compound, space group, case, lab value, theory, result
MgSb₂Te₄, R3̄m, -, -, HSE06 with spin-orbit coupling, theoretical band gap E_g 0.46 eV
GaTa4Te4Se4, F-43m, -, -, r2SCAN, highest magnetic moment on any atom 0.14 Bohr magnetons; saturation magnetic polarisation J_s 0.03 T; abs((N_↑ − N_↓)/(N_↑ + N_↓)) at E_F 82 %; energy gain of the FM state over the most stable alternative spin configuration 4 meV per magnetic atom
La₄S₂I₃, P3̄m1, -, -, r2SCAN+rVV10, ΔH_f -1.94 eV per atom
Er5Ge3N, P63/mcm, (10-11) surface, -, r2SCAN, E_surf 1.40 J/m2
elpasolite AlNaK₂F₆, -, -, -, r2SCAN, bulk elastic modulus 54 GPa
(011̄2)-oriented corundum-type Rh₂O₃ surface, -, -, -, r2SCAN, E_vac − E_VBM 5.02 eV
zinc-blende BeS, -, -, band gap 5.5 eV, DD-r2SCANH, theoretical band gap E_g 4.78 eV
TmBiO3, Ibca, -, -, r2SCAN, ΔH_f -2.57 eV per atom